First-principles data

Nb₃Rh (space group P4/mmm, #123)
functional: LDA
formation energy from the elements: -0.2 eV per atom

GePtS₂Se₂ (space group Imm2, #44)
functional: r²SCAN
formation energy from the elements: -0.4 eV per atom

ZrSnTe4 (space group P3m1)
functional: r2SCAN+D3(BJ)
formation energy from the elements: -0.6 eV per atom

Pb4Se3Te (space group Cmmm)
functional: HSE06
formation energy from the elements: -0.6 eV per atom

Mg₄Zn₂GeO₈ (space group I4/mmm, #139)
functional: r²SCAN
formation energy from the elements: -2.4 eV per atom

Ag₂ZnSiSe₃S (space group Pmn2₁, #31)
functional: PET-OMat-S+D3(BJ) (machine-learned potential)
formation energy from the elements: -0.4 eV per atom

Mg3Cu2Ag3 (space group P-62m)
functional: OFR2
remark: doubtful: it includes the strain energy of another functional's geometry
formation energy from the elements: -0.1 eV per atom

ScNiAl₂ (space group Cmcm, #63)
functional: LDA
formation energy from the elements: -0.7 eV per atom

K₂Li₄PSb (space group Pmm2, #25)
functional: PET-MAD-S 1.6 (machine-learned potential)
formation energy from the elements: -0.7 eV per atom

antiperovskite Sc3InN (space group Pm-3m)
functional: RPA@PBEsol
remark: doubtful: it includes the strain energy of another functional's geometry
formation energy from the elements: -1.2 eV per atom

La2AgCu3 (space group Pmm2)
functional: HSE06
remark: doubtful: it includes the strain energy of another functional's geometry
formation energy from the elements: -0.2 eV per atom

InGa₃PSb₃ (space group P3m1, #156)
functional: PET-OMAD-S (machine-learned potential)
formation energy from the elements: -0.1 eV per atom

pirquitasite (Ag₂ZnSnS₄) (space group I4̄, #82)
functional: r2SCAN+SOC
remark: doubtful: it includes the strain energy of another functional's geometry
formation energy from the elements: -0.5 eV per atom

InGa₃S₂Se₄ (space group P1, #1)
functional: PBEsol
formation energy from the elements: -0.6 eV per atom

YZrZn6 (space group P-6m2)
functional: PBEsol
formation energy from the elements: -0.3 eV per atom

Mg₃ZnAl₃Ge₂ (space group P6̄2m, #189)
functional: HSE06
remark: doubtful: it includes the strain energy of another functional's geometry
formation energy from the elements: -0.1 eV per atom

Mg3ZnSe4 (space group Cmmm)
functional: SevenNet-0 (machine-learned potential)
formation energy from the elements: -1.0 eV per atom

WAlO₄ (space group Cmmm, #65)
functional: r²SCAN
formation energy from the elements: -2.7 eV per atom

orthorhombic LaInO₃
functional: SCAN+rVV10
remark: doubtful: it includes the strain energy of another functional's geometry
formation energy from the elements: -2.9 eV per atom

CsGaPH (space group P3m1, #156)
functional: PBEsol
formation energy from the elements: -0.4 eV per atom

Ta₂CrRu (space group Fm3̄m, #225)
functional: r²SCAN
formation energy from the elements: -0.3 eV per atom

Bi₃SbP₄S₄ (space group P1, #1)
functional: rVV10
formation energy from the elements: -0.1 eV per atom

MgAs₄ (space group P2₁/c, #14)
functional: r²SCAN
formation energy from the elements: -0.3 eV per atom
measured: MgAs4 (P41212): formation enthalpy -126 kJ/mol (298 K)

ordered Hg₀.₂Zn₀.₈Te (space group R3m, #160)
functional: r²SCAN
formation energy from the elements: -0.5 eV per atom

ordered W₀.₆₂₅Mo₀.₃₇₅ (space group P4̄m2, #115)
functional: r²SCAN
formation energy from the elements: 0.1 eV per atom

SrCu2O4 (space group Pmna)
functional: r²SCAN
formation energy from the elements: -1.4 eV per atom

FeP₂ (space group I4/mcm, #140)
functional: PBEsol
formation energy from the elements: -0.3 eV per atom
measured: FeP2 (Pnnm): formation enthalpy -46 kcal/mol, or -0.665 eV/atom (298 K)

BaSrNBr (space group R3m)
functional: r²SCAN
formation energy from the elements: -1.6 eV per atom

Ni₄Al₃Ge (space group Im3̄m, #229)
functional: HSE06
formation energy from the elements: -0.6 eV per atom

CaZnSn (space group C2/m, #12)
functional: HSE06
formation energy from the elements: -0.5 eV per atom

YCu4Al2 (space group I4/mmm)
functional: PET-OMat-S (machine-learned potential)
formation energy from the elements: -0.3 eV per atom

ZnSc₂InN (space group P4/mmm, #123)
functional: MACE-MPA-0 (machine-learned potential)
formation energy from the elements: -0.8 eV per atom